[HSE06] α-quartz SiO2 (P3221), Hf on Si's site next to Hf on Si's site, charge -1, spin 1/2, about C1 symmetry, nucleus: O with 2 Hf at 1.93 to 1.97 Å, 1.97 Å from the atom with the most spin (remark: the sign means little, as η is near 1): electric quadrupole interaction constant eQV_zz/h of O-17 = 1.32 MHz, ηQ = 0.99
[r2SCAN ΔSCF on r2SCAN+rVV10 geometries] hydroxylated (-111) surface of monoclinic HfO2 with 2.3 terminal and 2.3 bridging OH groups per nm², C atom (bonded to H, C and 2 Co) of intact adsorbed dicobalt hexacarbonyl tert-butylacetylene, surface concentration Γ = 0.76 nm⁻² (remark: not checked against measurements): initial-state part of the C 1s shift (relative to C bonded to H, C and 2 Co in gaseous CCTBA) = 0.69 eV